DFT results

When Mo at the Fe position (Mo_{Fe}) (next to 7 Fe, 3 Ni and 4 P) in NiFe2P (space group P1) (1 in every 16 substituted) is calculated with DFT-PBEsol (remark: doubtful: it relaxed to a cell whose proportions differ from the given one's by over 8%), the energy of substitution is 0.71 eV.
We ran DFT-PBEsol on Rh at the Sr position (Rh_{Sr}) (10-fold site) in palmierite-type V2Sr3O8 (1 in every 6 substituted) and found that its M_tot per cell is 3 Bohr magnetons.
We ran DFT-r2SCAN on GaCrMgS4 (space group Imma) and found that its largest atomic spin magnetic moment is 2.886 Bohr magnetons.
When a ZnAuTi4(110) slab (space group P4/mmm) (8.5 Å thick) is calculated with DFT-HSE06, the WF is 4.24 eV.
We ran DFT-PBEsol on AuAgPd2Sb8 (space group I4/mmm) and found that its bulk modulus K is 88 GPa.
When neutral antisite Ce on the Al sublattice (Ce_{Al}) in AlIrCeH2 (space group P63/mmc) (30-atom cell, chemical potentials of the pure elements) is calculated with DFT-r2SCAN (remark: doubtful: it includes the strain energy of another functional's geometry), the E_form is 1.89 eV.
We ran PBEsol+SOC on Re substituting for Cu in MgCu2SiS4 (space group Pmn21) (1 in 8) and found that its M_tot per cell is 1.963 Bohr magnetons and its largest single-atom μ_orb (magnitude) is 0.225 Bohr magnetons.
When ordered MoS1.5Te0.5 (space group C2/m) is calculated with HSE06+D3, the theoretical energy gap is 1.15 eV.
We ran rev-vdW-DF2 on Ni3Co2RuTa2 (space group Amm2) (remark: doubtful: it includes the strain energy of another functional's geometry) and found that its mixing energy relative to Ta2RuCo5 and Ta2RuNi5 in the Cmmm structure is 0.206 meV/atom.
We ran DFT-HSE06 on a neutral Ga-on-Al antisite (site 1 of 3) in InGaAl3P5 (space group Cm) (30-atom cell, from the pure elements) (remark: doubtful: it includes the strain energy of another functional's geometry) and found that its E_form is 0.47 eV.
We ran DFT-r2SCAN on Rh3Mn2Ge (space group P-3m1) and found that its DOS near EF (about ±0.4 eV) is 0.306 states/eV per atom, its near-EF spin polarization is 61.90 % and its largest atomic spin magnetic moment is 3.856 Bohr magnetons.
We ran DFT-r2SCAN on an AgLaMgCa(110) slab (space group P4mm) (8.0 Å thick) and found that its theoretical energy gap is 0.00 eV.
When a Hf2MgC(11-20) slab (space group R3m) (6.5 Å thick) is calculated with DFT-HSE06, the DOS near EF (about ±0.2 eV) is 0.477 states/eV per atom.
We ran DFT-r2SCAN on Pt at the Ag position (Pt_{Ag}) in BiAgCa (space group Cmc21) (1 in every 8 substituted) and found that its a is 4.827 Å, its cell parameter along the b axis is 8.364 Å, its c-axis length is 7.798 Å, its average distance from the impurity site to the 7 nearest atoms is 2.936 Å and its ΔV_atom/V_atom is -1.431 %.
When Ga7Al3 (space group C2/m) is calculated with rev-vdW-DF2, the DOS near EF (about ±0.2 eV) is 0.368 states/eV per atom.
We ran DFT-PBEsol on Cd5S3SeTe (space group Imm2) and found that its bulk modulus K is 55 GPa.
When Bi at the Te position (Bi_{Te}) (site 1 of 3) in Sr6SeTe5 (space group C2/m) (1 in every 15 substituted) is calculated with GW (G₀W₀@r²SCAN), the theoretical widest gap in the density of states around EF is 1.112 eV and the theoretical gap between the highest occupied and lowest unoccupied levels is 1.015 eV.
We ran PET-OMat-S (machine-learned potential) on a neutral Mo vacancy (V_{Mo}) in Co3MoW2 (space group Pmm2) (36-atom cell, chemical potentials of the pure elements) and found that its E_form is 2.08 eV.
We ran r²SCAN0 on B substituting for Si in SnHfSi2O7 (space group C2) (16.7% B) (remark: doubtful) and found that its theoretical widest gap in the density of states around EF is 2.618 eV.
We ran DFT-PBEsol on La6Ge3I5 (space group P-1) and found that its DOS near EF (about ±0.4 eV) is 0.272 states/eV per atom.
When SnHgSr (space group Cmc21) is calculated with DFT-PBEsol, the DOS near EF (about ±0.4 eV) is 0.176 states/eV per atom.
We ran r²SCAN-L on ordered NbMnNiAl0.5Ga0.5 (space group P-4m2) and found that its theoretical energy gap is 0.00 eV.
We ran rVV10 on Zr at the Ru position (Zr_{Ru}) in L12 Ru3Nb (1 in every 24 substituted) (remark: doubtful: it includes the strain energy of another functional's geometry) and found that its energy of substitution is 0.09 eV.
When the (001) surface of ScBiO3 (space group P21/c) (15.0 Å film) is calculated with DFT-HSE06, the conduction band minimum below the vacuum level is 2.00 eV.